Simulation summary

Compound  Symmetry  System  Theory  Remark  Density of states within about 0.2 eV of the Fermi energy [states/eV per atom]
Hf4ZrC5(110) surface  I4/m  15.5 Å thick  r²SCAN+SOC  -  0.116
TiVMoCo  F-43m  -  hybrid DFT (HSE06)  -  0.300
PdSeS  P3m1  two-dimensional crystal, 3 monolayers  DFT (LDA)  -  0.366
Ni2CuIn2  -  (11-20)-cut slab, thickness t ≈ 8 Å (ordered-cell indices), Ag substitution at the outermost In sites  hybrid DFT (HSE06)  doubtful  0.323